DFT results

[PBEsol] Tb2MnCo3Si4 (space group C222): mean distance from Co to its 4 nearest neighbours = 2.251 Å